DFT results

Compound, Theory, Remark, Result
melt-quenched amorphous Ge34Te27Se39, r2SCAN+rVV10, a learned potential made the glass, density 4.697 g/cm3; Young's modulus 18.9 GPa; mean coordination 2.67; mean bond length 2.490 Å; ΔE_form -0.0938 eV atom⁻¹
melt-quenched amorphous (SiO2)0.936(La2O3)0.064, a learned potential, -, density 2.666 g/cm3; total atomic number density 65.24 atoms/nm³; mean coordination of the cations 4.27
amorphous Ge59Zr22Hf19 oxide, r2SCAN+rVV10, a learned potential made the glass, density 5.524 g/cm3; Young's modulus 96.3 GPa; average cation coordination 5.18; mean bond length 1.953 Å; ΔE_form -2.52 eV atom⁻¹
melt-quenched amorphous 81.7SiO2·18.3Y2O3, r2SCAN+rVV10, a learned potential made the glass, density 3.194 g/cm3; Young's modulus 77.8 GPa; average cation coordination 4.69; mean bond length 1.901 Å; ΔE_form -3.23 eV atom⁻¹
amorphous Fe74Co16P10, r2SCAN, a learned potential made the glass, density 7.543 g/cm3; mean coordination 12.5; mean bond length 2.570 Å; ΔE_form -0.0112 eV atom⁻¹
amorphous In59Zn41 oxide, r2SCAN+rVV10, a learned potential made the glass, density 6.395 g/cm3; Young's modulus 98.8 GPa; average cation coordination 5.00; mean bond length 2.099 Å; ΔE_form -1.67 eV atom⁻¹
melt-quenched amorphous 59.6SiO2·34CaO·6.4Y2O3, r2SCAN+rVV10, a learned potential made the glass, density 3.040 g/cm3; Young's modulus 79.6 GPa; average cation coordination 5.00; mean bond length 2.034 Å; ΔE_form -3.24 eV atom⁻¹
melt-quenched amorphous 60TiO2·40WO3, r2SCAN+rVV10, a learned potential made the glass, density 4.723 g/cm3; Young's modulus 57.3 GPa; average cation coordination 5.22; mean bond length 1.884 Å; ΔE_form -2.76 eV atom⁻¹
melt-quenched amorphous Ge47Te28Se25, r2SCAN+rVV10, a learned potential made the glass, density 5.152 g/cm3; Young's modulus 28.1 GPa; mean coordination 2.96; mean bond length 2.604 Å; ΔE_form -0.0319 eV atom⁻¹
a-Mo57Ta25Zr18, r2SCAN, a learned potential made the glass, density 10.80 g/cm3; mean coordination 12.8; mean bond length 2.972 Å; ΔE_form 0.199 eV atom⁻¹
melt-quenched amorphous 56.2Ta2O5·31.2ZrO2·12.5TiO2, r2SCAN+rVV10, a learned potential made the glass, density 7.060 g/cm3; Young's modulus 98.7 GPa; average cation coordination 5.82; mean bond length 1.999 Å; ΔE_form -3.16 eV atom⁻¹
melt-quenched amorphous 64Ta2O5·36Lu2O3, r2SCAN+rVV10, a learned potential made the glass, density 8.063 g/cm3; Young's modulus 100 GPa; average cation coordination 5.96; mean bond length 2.081 Å; ΔE_form -3.28 eV atom⁻¹
amorphous Al59Zr26Hf10Y5 oxynitride with 46% N, r2SCAN+rVV10, a learned potential made the glass, density 4.828 g/cm3; Young's modulus 162 GPa; average cation coordination 4.95; mean bond length 2.015 Å; ΔE_form -2.47 eV atom⁻¹
melt-quenched amorphous 53SiO2·27CaO·20TiO2, r2SCAN+rVV10, a learned potential made the glass, density 2.849 g/cm3; Young's modulus 68.7 GPa; average cation coordination 4.83; mean bond length 1.957 Å; ΔE_form -3.15 eV atom⁻¹
melt-quenched amorphous Hf0.75Si0.25O1.556N0.296, r2SCAN+rVV10, a learned potential made the glass, density 7.896 g/cm3; Young's modulus 128 GPa; average cation coordination 5.69; mean bond length 2.041 Å; ΔE_form -3.17 eV atom⁻¹
melt-quenched amorphous 82.4TiO2·17.6Nb2O5, r2SCAN+rVV10, a learned potential made the glass, density 4.046 g/cm3; Young's modulus 99.9 GPa; average cation coordination 5.55; mean bond length 1.943 Å; ΔE_form -3.13 eV atom⁻¹
amorphous Fe73Ga15P12, r2SCAN, a learned potential made the glass, density 7.356 g/cm3; mean coordination 12.0; mean bond length 2.588 Å; ΔE_form -0.0635 eV atom⁻¹
melt-quenched amorphous Zr0.73Y0.27O1.266N0.4, r2SCAN+rVV10, a learned potential made the glass, density 5.387 g/cm3; Young's modulus 132 GPa; average cation coordination 6.15; mean bond length 2.197 Å; ΔE_form -3.20 eV atom⁻¹
melt-quenched amorphous (SiO2)0.942(Al2O3)0.058, r2SCAN+rVV10, a learned potential made the glass, density 2.277 g/cm3; Young's modulus 71.2 GPa; average cation coordination 4.00; mean bond length 1.634 Å; ΔE_form -2.98 eV atom⁻¹
amorphous Si57Mg43 oxynitride with 39% N, r2SCAN+rVV10, a learned potential made the glass, density 2.883 g/cm3; Young's modulus 145 GPa; average cation coordination 4.36; mean bond length 1.875 Å; ΔE_form -2.22 eV atom⁻¹
melt-quenched amorphous As35Se34S31, r2SCAN+rVV10, a learned potential made the glass, density 3.791 g/cm3; Young's modulus 14.9 GPa; mean coordination 2.35; mean bond length 2.345 Å; ΔE_form -0.0390 eV atom⁻¹
melt-quenched amorphous (Ta2O5)0.754(GeO2)0.246, r2SCAN+rVV10, a learned potential made the glass, density 6.909 g/cm3; Young's modulus 82.9 GPa; average cation coordination 5.33; mean bond length 1.924 Å; ΔE_form -2.86 eV atom⁻¹
melt-quenched amorphous 41.8Ta2O5·39.7ZrO2·18.4HfO2, r2SCAN+rVV10, a learned potential made the glass, density 7.484 g/cm3; Young's modulus 114 GPa; average cation coordination 6.09; mean bond length 2.037 Å; ΔE_form -3.28 eV atom⁻¹
melt-quenched amorphous 67.5SiO2·26.5Al2O3·6B2O3, r2SCAN+rVV10, a learned potential made the glass, density 2.435 g/cm3; Young's modulus 78.8 GPa; average cation coordination 4.02; mean bond length 1.671 Å; ΔE_form -2.98 eV atom⁻¹
melt-quenched amorphous (HfO2)0.63(TiO2)0.37, r2SCAN+rVV10, a learned potential made the glass, density 7.529 g/cm3; Young's modulus 144 GPa; average cation coordination 6.14; mean bond length 2.050 Å; ΔE_form -3.57 eV atom⁻¹
melt-quenched amorphous 29.5Bi2O3·45BaO·17.8La2O3·7.8Nb2O5, r2SCAN+rVV10, a learned potential made the glass, density 6.436 g/cm3; Young's modulus 43.0 GPa; average cation coordination 5.51; mean bond length 2.426 Å; ΔE_form -2.52 eV atom⁻¹
amorphous W80Ni20, r2SCAN, a learned potential made the glass, density 17.37 g/cm3; mean coordination 12.7; mean bond length 2.806 Å; ΔE_form 0.327 eV atom⁻¹
melt-quenched amorphous As47Sb11.5Se41.5, a learned potential, -, density 4.568 g/cm3; total atomic number density 33.55 atoms/nm³; mean coordination number ⟨r⟩ 2.617
melt-quenched amorphous Ge15Se85, r2SCAN+rVV10, a learned potential made the glass, density 4.236 g/cm3; Young's modulus 14.0 GPa; mean coordination 2.30; mean bond length 2.373 Å; ΔE_form -0.0452 eV atom⁻¹
melt-quenched amorphous 33.3Ta2O5·36TiO2·30.7HfO2, r2SCAN+rVV10, a learned potential made the glass, density 7.240 g/cm3; Young's modulus 105 GPa; average cation coordination 5.90; mean bond length 2.003 Å; ΔE_form -3.24 eV atom⁻¹
amorphous Si71Y29 oxide, a learned potential, -, density 3.072 g/cm3; total atomic number density 70.06 atoms/nm³; mean coordination of the cations 4.704
amorphous Al36Si35Sc29 oxynitride with 21% N, a learned potential, -, density 3.057 g/cm3; total atomic number density 82.41 atoms/nm³; mean coordination of the cations 4.615